Calculated properties

Q: What does PBEsol give for the neutral V_F defect (10-fold site) in orthorhombic F6 Pb2 Sr1 (space group Immm, orthorhombic) (36-atom supercell, referenced to the pure elements)?
A: The E_form is 5.44 eV.

Task: estimate the r2SCAN+SOC result for the neutral V_Pd defect (11-fold site) in tetragonal As1 Cu1 Pd5 (space group P4/mmm, tetragonal) (28-atom supercell, referenced to the pure elements) (remark: doubtful: it includes the strain energy of another functional's geometry).
Answer: E_form 1.12 eV

Q: What does PET-OMAD-S (machine-learned potential) give for the neutral V_Ag defect (next to 2 Ag, 5 Ca and 2 Sr) in orthorhombic ordered Sr0.25Ca0.75Ag (space group Pmm2, orthorhombic) (32-atom supercell, referenced to the pure elements)?
A: The E_form is 0.74 eV.

Q: What does r2SCAN+D3(BJ)-ATM+SOC give for a neutral Ti-on-Ru antisite (next to 4 Al, 1 Nb and 3 Ti) in Ti2NbRu6Al3 (space group C2/m) (24-atom cell, from the pure elements) (remark: doubtful: it includes the strain energy of another functional's geometry)?
A: The E_form is 0.77 eV.